Computed values

Task: estimate the DFT (LDA) result for RbLiCdTe<sub>2</sub> in I-4m2, No. 119.
Answer: atomic volume 30 Å³ per atom

Task: estimate the DFT-PBEsol result for a (100) film of PtTe5 (about 10 Å thick).
Answer: E<sub>vac</sub> − E<sub>F</sub> 4.7 eV

Task: estimate the DFT (r2SCAN) result for the (0001) surface of MnCo<sub>3</sub> in R-3m, No. 166 (film thickness 3.9 Å).
Answer: magnetic moment 2.3 μB per atom

Task: estimate the HSE12s result for the neutral Nb<sub>Ti</sub> defect in TiNbMo<sub>2</sub> in F-43m, No. 216 (32-atom supercell).
Answer: N(E) within ~0.4 eV of E<sub>F</sub> 0.894 states/eV per atom

Task: estimate the DFT-PBEsol result for the (10-10) surface of Hf2RuAl3 in P63/mmc (4.5 Å film).
Answer: N(E) within ~0.2 eV of E<sub>F</sub> 1.088 states/eV per atom

Q: What does PET-OMat-S (machine-learned potential) give for the I<sub>S</sub> defect (site 1 of 2) in GaPO<sub>2</sub>S<sub>2</sub> in P1, No. 1 (1-in-12 replacement)?
A: The energy of substitution is 1.1 eV.

Task: estimate the PBEsol0 result for Ga<sub>6</sub>AlCN<sub>6</sub> in C2, No. 5 (pair in the middle configuration) (remark: doubtful: the run may have ended in a false, metastable or unconverged electronic or spin state).
Answer: calculated max. energy gap near E<sub>F</sub> 2.557 eV, net spin magnetisation per cell 0.222 μB and largest atomic spin magnetic moment 0.134 μB

Task: estimate the r²SCAN+SOC result for the Sn<sub>S</sub> defect (site 2 of 3) in Cu<sub>2</sub>C<sub>3</sub>S<sub>3</sub> in P-1, No. 2 (1-in-12 replacement) (remark: doubtful: it includes the strain energy of another functional's geometry).
Answer: energy of substitution 1.5 eV